Formula, Case, Theory, Remark, Result
amorphous In-Ga-Zn oxide (In:Ga:Zn = 2:1:3), "13 O atoms (those within 4 Å of the defect) at interstitial H (charge -1; as H on metal; nearest metals Zn at 1.9 Å, In at 1.9 Å, Zn at 2.1 Å, Zn at 2.2 Å and In at 3.4 Å)", r2SCAN, "not checked against measurements; a learned potential made the glass; usually not the lowest form at this charge; includes a lasting rearrangement of the glass; without the cell's charged background, about 0.2 eV higher per unit of positive charge", average initial-state O 1s core-level binding energy shift relative to the same atoms in the defect-free structure -0.19 eV
amorphous Ga-Zn oxide (Ga:Zn = 5:1), "12 O atoms (those within 4 Å of the defect) at interstitial H (charge -1; as H on metal; nearest metals Ga at 1.5 Å, Ga at 2.7 Å, Ga at 2.8 Å, Ga at 3.2 Å and Zn at 3.4 Å)", r2SCAN, "not checked against measurements; a learned potential made the glass; usually not the lowest form at this charge; without the cell's charged background, about 0.2 eV higher per unit of positive charge", average initial-state O 1s core-level binding energy shift relative to the same atoms in the defect-free structure 0.03 eV
Ga-Zn-O in the amorphous phase (Ga:Zn at. ratio 1:5), "17 O atoms (those within 4 Å of the defect) at an O vacancy with one H 2.3 Å away (charge -1; as H on metal; the missing O was bonded to 1 Ga and 3 Zn; the metals nearest to the vacant site are Zn at 1.3 Å, Ga at 1.5 Å, Zn at 2.0 Å, Zn at 2.4 Å and Zn at 3.5 Å)", r2SCAN, "not checked against measurements; a learned potential made the glass; metals trap two of the electrons, and in HSE06 such forms are almost never as stable as charge +1; without the cell's charged background, about 0.2 eV higher per unit of positive charge", average initial-state O 1s core-level binding energy shift relative to the same atoms in the defect-free structure 0.02 eV
amorphous Ga-Zn oxide (Ga:Zn = 2:1), "13 O atoms (those within 4 Å of the defect) at interstitial H (charge -1; as H on metal; nearest metals Ga at 1.5 Å, Ga at 3.3 Å, Zn at 3.3 Å, Ga at 3.3 Å and Ga at 3.4 Å)", r2SCAN, "not checked against measurements; a learned potential made the glass; usually not the lowest form at this charge; includes a lasting rearrangement of the glass; without the cell's charged background, about 0.2 eV higher per unit of positive charge", average initial-state O 1s core-level binding energy shift relative to the same atoms in the defect-free structure 0.04 eV
Ga-Zn-O in the amorphous phase (Ga:Zn at. ratio 1:1), "13 non-hydroxyl O atoms (those within 4 Å of the defect) at interstitial H (charge +1; as a hydroxyl; nearest metals Ga at 2.3 Å, Zn at 2.4 Å, Zn at 2.5 Å, Ga at 2.7 Å and Ga at 2.8 Å)", r2SCAN, "not checked against measurements; a learned potential made the glass; without the cell's charged background, about 0.2 eV higher per unit of positive charge", average initial-state O 1s core-level binding energy shift relative to the same atoms in the defect-free structure 0.19 eV
In-Zn-O in the amorphous phase (In:Zn at. ratio 5:1), "13 O atoms (those within 4 Å of the defect) at an O vacancy (charge 0; the missing O was bonded to 3 In and 1 Zn; nearest metals In at 2.0 Å, In at 2.2 Å, In at 2.5 Å, Zn at 3.3 Å and In at 3.5 Å)", r2SCAN, not checked against measurements; a learned potential made the glass; it may ionize in a larger cell, average initial-state O 1s core-level binding energy shift relative to the same atoms in the defect-free structure 0.00 eV
amorphous In-Ga-Zn oxide (In:Ga:Zn = 5:1:3), "13 O atoms (those within 4 Å of the defect) at an O vacancy (charge 0; the missing O was bonded to 3 In and 1 Zn; nearest metals Zn at 1.7 Å, In at 2.0 Å, In at 2.2 Å, In at 2.8 Å and Zn at 3.0 Å)", r2SCAN, not checked against measurements; a learned potential made the glass; it may ionize in a larger cell, average initial-state O 1s core-level binding energy shift relative to the same atoms in the defect-free structure -0.01 eV
In-Ga-O in the amorphous phase (In:Ga at. ratio 1:5), "13 O atoms (those within 4 Å of the defect) at an O vacancy (charge 0; the missing O was bonded to 3 Ga; nearest metals Ga at 1.4 Å, Ga at 1.7 Å, Ga at 2.1 Å, Ga at 3.1 Å and Ga at 3.6 Å)", r2SCAN, not checked against measurements; a learned potential made the glass, average initial-state O 1s core-level binding energy shift relative to the same atoms in the defect-free structure 0.07 eV
In-Zn-O in the amorphous phase (In:Zn at. ratio 1:3), "13 O atoms (those within 4 Å of the defect) at an O vacancy holding one H (charge -1; as H on metal; the missing O was bonded to 2 In and 1 Zn; nearest metals Zn at 1.9 Å, In at 2.1 Å, In at 2.2 Å, Zn at 2.6 Å and Zn at 2.9 Å)", r2SCAN, "not checked against measurements; a learned potential made the glass; it may ionize in a larger cell; metals trap two of the electrons, and in HSE06 such forms are almost never as stable as charge +1; without the cell's charged background, about 0.2 eV higher per unit of positive charge", average initial-state O 1s core-level binding energy shift relative to the same atoms in the defect-free structure -0.01 eV
In-Ga-O in the amorphous phase (In:Ga at. ratio 1:1), "19 O atoms (those within 4 Å of the defect) at an O vacancy with one H 3.3 Å away (charge -1; as H on metal; the missing O was bonded to 1 In and 2 Ga; the metals nearest to the vacant site are In at 1.5 Å, Ga at 1.7 Å, Ga at 2.7 Å, Ga at 3.5 Å and In at 3.7 Å)", r2SCAN, "not checked against measurements; a learned potential made the glass; metals trap two of the electrons, and in HSE06 such forms are almost never as stable as charge +1; without the cell's charged background, about 0.2 eV higher per unit of positive charge", average initial-state O 1s core-level binding energy shift relative to the same atoms in the defect-free structure -0.04 eV
amorphous Ga2O3, "12 non-hydroxyl O atoms (those within 4 Å of the defect) at interstitial H (charge +1; as a hydroxyl; nearest metals Ga at 2.3 Å, Ga at 2.3 Å, Ga at 2.5 Å, Ga at 2.5 Å and Ga at 3.1 Å)", r2SCAN, "not checked against measurements; a learned potential made the glass; without the cell's charged background, about 0.2 eV higher per unit of positive charge", average initial-state O 1s core-level binding energy shift relative to the same atoms in the defect-free structure 0.08 eV
a-InGaZnO (In:Ga:Zn = 1:1:4), "11 O atoms (those within 4 Å of the defect) at an O vacancy (charge +2; the missing O was bonded to 1 In and 2 Zn; nearest metals Zn at 1.9 Å, Zn at 2.2 Å, Zn at 2.6 Å, In at 3.0 Å and In at 3.4 Å)", r2SCAN, "not checked against measurements; a learned potential made the glass; without the cell's charged background, about 0.2 eV higher per unit of positive charge", average initial-state O 1s core-level binding energy shift relative to the same atoms in the defect-free structure -0.12 eV
amorphous Ga-Zn oxide (Ga:Zn = 1:2), "16 O atoms (those within 4 Å of the defect) at an O vacancy holding two H (charge 0; as two H on metals; the missing O was bonded to 1 Ga and 3 Zn; nearest metals Ga at 1.8 Å, Zn at 2.1 Å, Zn at 2.2 Å, Zn at 3.1 Å and Zn at 3.2 Å)", r2SCAN, not checked against measurements; a learned potential made the glass; includes a lasting rearrangement of the glass, average initial-state O 1s core-level binding energy shift relative to the same atoms in the defect-free structure 0.13 eV
In-Ga-O in the amorphous phase (In:Ga at. ratio 2:1), "12 O atoms (those within 4 Å of the defect) at an O vacancy holding one H (charge +1; as H on metal; the missing O was bonded to 2 In and 2 Ga; nearest metals In at 1.9 Å, Ga at 2.0 Å, In at 2.1 Å, Ga at 2.9 Å and Ga at 3.6 Å)", r2SCAN, "not checked against measurements; a learned potential made the glass; includes a lasting rearrangement of the glass; without the cell's charged background, about 0.2 eV higher per unit of positive charge", average initial-state O 1s core-level binding energy shift relative to the same atoms in the defect-free structure -0.12 eV
amorphous In-Ga-Zn oxide (In:Ga:Zn = 10:1:1), "11 non-hydroxyl O atoms (those within 4 Å of the defect) at interstitial H (charge +1; as a hydroxyl; nearest metals Zn at 2.5 Å, In at 2.7 Å, In at 2.8 Å, In at 2.8 Å and In at 3.4 Å)", r2SCAN, "not checked against measurements; a learned potential made the glass; without the cell's charged background, about 0.2 eV higher per unit of positive charge", average initial-state O 1s core-level binding energy shift relative to the same atoms in the defect-free structure 0.04 eV
a-InGaZnO (In:Ga:Zn = 1:2:1), "13 O atoms (those within 4 Å of the defect) at an O vacancy holding one H (charge +1; as H on metal; the missing O was bonded to 1 In, 1 Ga and 1 Zn; nearest metals Zn at 2.0 Å, Ga at 2.0 Å, In at 2.9 Å, Ga at 3.1 Å and Ga at 3.2 Å)", r2SCAN, "not checked against measurements; a learned potential made the glass; without the cell's charged background, about 0.2 eV higher per unit of positive charge", average initial-state O 1s core-level binding energy shift relative to the same atoms in the defect-free structure 0.16 eV
a-InGaZnO (In:Ga:Zn = 3:2:1), "15 O atoms (those within 4 Å of the defect) at an O vacancy holding one H (charge +1; as H on metal; the missing O was bonded to 1 In, 2 Ga and 1 Zn; nearest metals Ga at 1.9 Å, In at 2.4 Å, Zn at 2.5 Å, Ga at 2.6 Å and Ga at 3.5 Å)", r2SCAN, "not checked against measurements; a learned potential made the glass; without the cell's charged background, about 0.2 eV higher per unit of positive charge", average initial-state O 1s core-level binding energy shift relative to the same atoms in the defect-free structure 0.15 eV
amorphous In-Ga oxide (In:Ga = 1:2), "10 O atoms (those within 4 Å of the defect) at an O vacancy holding one H (charge -1; as H on metal; the missing O was bonded to 2 In and 1 Ga; nearest metals Ga at 1.6 Å, In at 2.4 Å, In at 2.5 Å, Ga at 3.2 Å and Ga at 3.4 Å)", r2SCAN, "not checked against measurements; a learned potential made the glass; metals trap two of the electrons, and in HSE06 such forms are almost never as stable as charge +1; includes a lasting rearrangement of the glass; without the cell's charged background, about 0.2 eV higher per unit of positive charge", average initial-state O 1s core-level binding energy shift relative to the same atoms in the defect-free structure 0.19 eV
a-InGaZnO (In:Ga:Zn = 2:3:1), "12 O atoms (those within 4 Å of the defect) at an O vacancy holding one H (charge +1; as H on metal; the missing O was bonded to 3 In and 1 Ga; nearest metals In at 2.3 Å, In at 2.4 Å, Ga at 2.4 Å, In at 2.5 Å and Ga at 2.8 Å)", r2SCAN, "not checked against measurements; a learned potential made the glass; without the cell's charged background, about 0.2 eV higher per unit of positive charge", average initial-state O 1s core-level binding energy shift relative to the same atoms in the defect-free structure 0.12 eV
In-Ga-O in the amorphous phase (In:Ga at. ratio 3:1), "13 O atoms (those within 4 Å of the defect) at an O vacancy (charge 0; the missing O was bonded to 4 In; nearest metals In at 1.8 Å, In at 2.0 Å, In at 2.4 Å, In at 2.6 Å and In at 3.3 Å)", r2SCAN, not checked against measurements; a learned potential made the glass; it may ionize in a larger cell, average initial-state O 1s core-level binding energy shift relative to the same atoms in the defect-free structure 0.10 eV
amorphous In2O3, "17 O atoms (those within 4 Å of the defect) at an O vacancy holding one H (charge -1; as H on metal; the missing O was bonded to 3 In; nearest metals In at 1.7 Å, In at 1.9 Å, In at 2.2 Å, In at 3.3 Å and In at 3.7 Å)", r2SCAN, "not checked against measurements; a learned potential made the glass; the structure isn't a minimum in HSE06; it may ionize in a larger cell; metals trap two of the electrons, and in HSE06 such forms are almost never as stable as charge +1; without the cell's charged background, about 0.2 eV higher per unit of positive charge", average initial-state O 1s core-level binding energy shift relative to the same atoms in the defect-free structure -0.06 eV
a-InGaZnO (In:Ga:Zn = 3:1:2), "12 O atoms (those within 4 Å of the defect) at an O vacancy (charge 0; the missing O was bonded to 3 In and 1 Ga; nearest metals In at 1.9 Å, In at 2.1 Å, In at 2.3 Å, Ga at 2.9 Å and Zn at 3.3 Å)", r2SCAN, not checked against measurements; a learned potential made the glass, average initial-state O 1s core-level binding energy shift relative to the same atoms in the defect-free structure -0.04 eV
amorphous In-Zn oxide (In:Zn = 1:5), "10 non-hydroxyl O atoms (those within 4 Å of the defect) at interstitial H (charge +1; as a hydroxyl; nearest metals Zn at 2.4 Å, Zn at 2.6 Å, Zn at 2.6 Å, Zn at 2.8 Å and Zn at 2.9 Å)", r2SCAN, "not checked against measurements; a learned potential made the glass; includes a lasting rearrangement of the glass; without the cell's charged background, about 0.2 eV higher per unit of positive charge", average initial-state O 1s core-level binding energy shift relative to the same atoms in the defect-free structure -0.10 eV
a-InGaZnO (In:Ga:Zn = 2:1:2), "14 O atoms (those within 4 Å of the defect) at an O vacancy holding one H (charge -1; as H on metal; the missing O was bonded to 3 In and 1 Ga; nearest metals Ga at 1.8 Å, In at 2.2 Å, In at 2.4 Å, In at 2.5 Å and Ga at 3.4 Å)", r2SCAN, "not checked against measurements; a learned potential made the glass; it may ionize in a larger cell; metals trap two of the electrons, and in HSE06 such forms are almost never as stable as charge +1; without the cell's charged background, about 0.2 eV higher per unit of positive charge", average initial-state O 1s core-level binding energy shift relative to the same atoms in the defect-free structure -0.09 eV
orthorhombic HfO2(100) on amorphous Al2O3, model's 4 O atoms bonded to four Al in the amorphous Al2O3 in a stack, PBEsol on HSE06 geometries, atoms' shifts narrowly missed their lab check; one small model of the interface, mean O 1s chemical shift (initial state) from the average binding energy in the bulk-like region of the amorphous Al2O3 0.28 eV; minimum initial-state ΔBE(O 1s) vs. mean line in the a-Al2O3 interior -0.01 eV; upper end of the range of initial-state O 1s binding-energy shifts from the average line inside the a-Al2O3 0.54 eV
a-InGaZnO (In:Ga:Zn = 3:1:1), "12 O atoms (those within 4 Å of the defect) at an O vacancy (charge 0; the missing O was bonded to 4 In; nearest metals In at 1.8 Å, In at 2.1 Å, In at 2.4 Å, In at 2.6 Å and In at 3.8 Å)", r2SCAN, not checked against measurements; a learned potential made the glass, average initial-state O 1s core-level binding energy shift relative to the same atoms in the defect-free structure 0.07 eV
a-InGaZnO (In:Ga:Zn = 1:1:2), "10 non-hydroxyl O atoms (those within 4 Å of the defect) at interstitial H (charge +1; as a hydroxyl; nearest metals Ga at 2.5 Å, In at 2.6 Å, In at 2.7 Å, Ga at 2.9 Å and Zn at 3.0 Å)", r2SCAN, "not checked against measurements; a learned potential made the glass; without the cell's charged background, about 0.2 eV higher per unit of positive charge", average initial-state O 1s core-level binding energy shift relative to the same atoms in the defect-free structure 0.10 eV
amorphous InGaZnO4 of low density (4.75 g/cm³), "17 O atoms (those within 4 Å of the defect) at an O vacancy holding two H (charge 0; as two H on metals; the missing O was bonded to 1 In and 3 Zn; nearest metals Zn at 1.8 Å, In at 1.9 Å, Zn at 2.0 Å, Zn at 3.2 Å and Zn at 3.2 Å)", r2SCAN, not checked against measurements; a learned potential made the glass; includes a lasting rearrangement of the glass, average initial-state O 1s core-level binding energy shift relative to the same atoms in the defect-free structure 0.11 eV
a-InGaZnO (In:Ga:Zn = 1:4:1), "12 O atoms (those within 4 Å of the defect) at an O vacancy holding one H (charge +1; as H on metal; the missing O was bonded to 3 Ga; nearest metals Ga at 1.8 Å, Ga at 2.0 Å, Ga at 2.5 Å, Ga at 3.4 Å and In at 3.6 Å)", r2SCAN, "not checked against measurements; a learned potential made the glass; without the cell's charged background, about 0.2 eV higher per unit of positive charge", average initial-state O 1s core-level binding energy shift relative to the same atoms in the defect-free structure 0.19 eV
In-Zn-O in the amorphous phase (In:Zn at. ratio 1:2), "11 O atoms (those within 4 Å of the defect) at an O vacancy (charge +2; the missing O was bonded to 2 In and 2 Zn; nearest metals Zn at 2.2 Å, In at 2.5 Å, Zn at 2.6 Å, In at 2.6 Å and Zn at 3.3 Å)", r2SCAN, "not checked against measurements; a learned potential made the glass; without the cell's charged background, about 0.2 eV higher per unit of positive charge", average initial-state O 1s core-level binding energy shift relative to the same atoms in the defect-free structure 0.28 eV
In-Zn-O in the amorphous phase (In:Zn at. ratio 2:1), "11 O atoms (those within 4 Å of the defect) at interstitial H (charge -1; as H on metal; nearest metals Zn at 1.7 Å, In at 2.0 Å, Zn at 2.5 Å, In at 3.1 Å and In at 3.3 Å)", r2SCAN, "not checked against measurements; a learned potential made the glass; usually not the lowest form at this charge; includes a lasting rearrangement of the glass; without the cell's charged background, about 0.2 eV higher per unit of positive charge", average initial-state O 1s core-level binding energy shift relative to the same atoms in the defect-free structure -0.07 eV
amorphous HfO2 film on amorphous InGaZnO4, model's 45 O atoms bonded to three Hf in the amorphous HfO2 in a stack, PBEsol on HSE06 geometries, atoms' shifts narrowly missed their lab check; one small model of the interface, mean O 1s chemical shift (initial state) from the average binding energy in the bulk-like region of the amorphous HfO2 0.02 eV; minimum initial-state ΔBE(O 1s) vs. mean line in the a-HfO2 interior -0.54 eV; upper end of the range of initial-state O 1s binding-energy shifts from the average line inside the a-HfO2 0.56 eV